First-principles data

According to r2SCAN+U, Mn3SiS2F6 (#5) has a net magnetization of 0.00 μB per atom. At the r2SCAN+rVV10 level, Y4IrTe3 (Cmmm) shows a net magnetization of 0.00 μB per atom. At the r2SCAN+rVV10 level, Li2NpBr6 (#162) shows a net magnetization of 0.00 μB per atom. According to r2SCAN+rVV10, Rb6OBr3 (#167) has a net magnetization of 0.00 μB per atom.